With GGA-PBEsol, we obtain for CaMgTe$_2$ (P$\bar{4}$m2) a maximum phonon frequency at Γ (simulation cell) of 251.4 cm⁻¹.